{"compound": "K2NaSc9In6Se18", "space_group": "Cmcm, #63", "method": "r2SCAN+rVV10", "magnetic moment [μB/atom]": 0.00}
{"compound": "Sb2Te2S", "space_group": "R-3m, #166", "method": "r2SCAN+rVV10", "formation energy [eV/atom]": -0.19}
{"compound": "guanajuatite (dibismuth triselenide)", "observed": "Bi2Se3 (R-3m): cohesive energy = 2.62 eV per atom (heats of formation); Bi2Se3 (hexagonal, R-3m): density = 7.5 g/cm³ (298 K)", "method": "r2SCAN+rVV10", "density [g/cm³]": 7.65, "energy above competing phases [meV/atom]": 11, "cohesive energy [eV/atom]": 3.07}
{"compound": "YHf2GaN", "space_group": "Cmcm", "system": "(130) surface", "method": "r2SCAN", "surface energy [J/m2]": 1.56}